crystal & space group & system & theory & remark & E$_f$ [eV] \\
\hline
IrNi7Ge2Si6 & Pm & neutral Si interstitial, 32-atom cell, from the pure elements & PBE & - & 2.61 \\
ordered CdS$_{0.5}$Se$_{0.5}$ & P4/mmm & neutral Cd vacancy defect (VCd) (next to 2 S and 4 Se), supercell size: 32 atoms, reference: pure elements & r2SCAN & - & 2.72 \\
α-LiAlO$_2$ & R$\bar{3}$m & neutral Li vacancy defect (VLi), supercell size: 28 atoms, reference: pure elements & PBE & doubtful: it includes the strain energy of another functional's geometry & 4.99 \\
GeSb2SeTe3 & R3m & neutral Ge vacancy, 28-atom cell, from the pure elements & PET-OMat-S (machine-learned potential) & doubtful: it includes the strain energy of another functional's geometry & 0.84 \\